DFT-HSE06 gives ordered Ga₀.₄Sc₀.₆N (C2/m, monoclinic) (+2% biaxial strain in the (010) plane) a calculated bandgap energy of 2.25 eV. DFT-HSE06 predicts that SrIr₂Si₂ (I4/mmm, tetragonal) (+3% uniaxial strain along [100]) has a calculated bandgap energy of 0.00 eV. DFT-PBEsol gives AuCd₄ (I4/m, tetragonal) a calculated bandgap energy of 0.00 eV. DFT-HSE06 gives Hg₂SnSiP₄ (I4̄, tetragonal) (on the lattice of Hg2GeSiP4) a calculated bandgap energy of 1.67 eV. DFT-r2SCAN gives HgBe₄S₃Se₂ (Imm2, orthorhombic) a calculated bandgap energy of 2.26 eV. M06-SX gives Ag₂InAsS₄ (Ama2, orthorhombic) (remark: doubtful: the cells may differ in a second way, such as a distortion that only some of them made, so their differences needn't come from the stated change) a calculated bandgap energy of 2.68 eV. DD-RSH-CAM gives CsICl₆ (R3̄, rhombohedral) (-1.5% biaxial strain in the (0001) plane) a calculated bandgap energy of 4.39 eV. LC-ωPBE gives SrSiNbVO₈ (P3, trigonal) a calculated bandgap energy of 10.08 eV. evGW0@r²SCAN gives CH₄N₂Te (Pnma, orthorhombic) a calculated bandgap energy of 5.00 eV. r²SCAN0 gives Cs₆OSe₂ (P3̄m1, trigonal) (on the lattice of Rb6OSe2) a calculated bandgap energy of 4.23 eV. DFT-r2SCAN gives NbVF₆ (I4/mmm, tetragonal) (+2% biaxial strain in the (110) plane) a calculated bandgap energy of 0.40 eV. rVV10 predicts that CrSeBr (C2/m, monoclinic) (spins up-up-down) has a calculated bandgap energy of 1.02 eV.